Computed values

substitutional N on an O site near the amorphous HfO2/amorphous InGaZn4O7 interface, 4.0 Å from interface 2 in a-InGaZn4O7, coordinated by 1 Ga and 2 Zn | HISS (remark: one site in one model; shallow levels aren't counted; includes a wider rearrangement of the stack; a more oxidized form may be more stable) | thermodynamically stable charge state with EF at the valence band maximum of amorphous InGaZn4O7: 5 e | thermodynamically stable charge state for EF at the a-InGaZn4O7 CBM: -1 e